Simulation summary

Formula, System, Functional, Remark, Isotropic hyperfine coupling constant of ¹⁷⁷Hf [MHz], Axial part (A∥ − A_iso)/2 of the ¹⁷⁷Hf hyperfine tensor [MHz]
m-HfO2, "Os dopant on a Hf site (Os_Hf), charge +2, spin 1, about C1 symmetry, nucleus: Hf with 7 O at 2.02 to 2.23 Å, 3.44 Å from the atom with the most spin", r²SCAN on HSE06 geometries, hardly checked against measurements for such a metal; the isotropic part lacks core polarization, 8.30, 0.87